Simulation summary

Ca1 Te1 (Fm-3m), temperature: 300 / Boltzmann equation in PET-MAD, on a structure that the potential relaxed and DFT didn't / relative coherence contribution to the lattice thermal conductivity at 300 K (BTE, machine-learned potential): 0.71 % / four-phonon scattering rate normalized to the total rate for heat-carrying phonons at 300 K (BTE with MLP force constants): 11.5 % / thermal-conductivity-weighted median phonon mean free path at 300 K from the BTE with a machine-learning interatomic potential: 30.2 nm / BTE-calculated a-axis lattice thermal conductivity κL at T = 300 K using a machine learning potential (MLP): 8.36 W/(m K) / lattice thermal conductivity along the b axis at 300 K from the Boltzmann transport equation with a machine-learning potential: 8.36 W/(m K) / lattice thermal conductivity along the c axis at 300 K (BTE, MLIP): 8.36 W/(m K)
Cu1 Ga1 Mn4 S8 (F-43m), temperature: 300 / Boltzmann equation in PET-OMat, on a structure that the potential relaxed and DFT didn't / relative coherence contribution to the lattice thermal conductivity at 300 K (BTE, machine-learned potential): 3.00 % / four-phonon scattering rate normalized to the total rate for heat-carrying phonons at 300 K (BTE with MLP force constants): 4.0 % / thermal-conductivity-weighted median phonon mean free path at 300 K from the BTE with a machine-learning interatomic potential: 100.4 nm / BTE-calculated a-axis lattice thermal conductivity κL at T = 300 K using a machine learning potential (MLP): 9.50 W/(m K) / lattice thermal conductivity along the b axis at 300 K from the Boltzmann transport equation with a machine-learning potential: 9.50 W/(m K) / lattice thermal conductivity along the c axis at 300 K (BTE, MLIP): 9.50 W/(m K)